First-principles data

monoclinic SrAg2GeS2Se2 (C2)
functional: PBEsol
softest optical mode frequency at q = 0 (negative if unstable): 36.90 cm-1

tetragonal Na2Mg2SbP (P4/nmm), 2 + 2 superlattice
functional: optB88-vdW
conduction-band effective mass: 0.15 m_e

tetragonal Ag2InBS4 (I-4), on the lattice of Ag2GaBS4
functional: DD-r²SCANH
calculated bandgap: 2.72 eV

orthorhombic Al2S2Se (Imm2)
functional: HSE06
calculated smallest valence-to-conduction band gap at the same k-point: 2.183 eV
reciprocal of the direction-averaged inverse hole effective mass: 0.800 m_e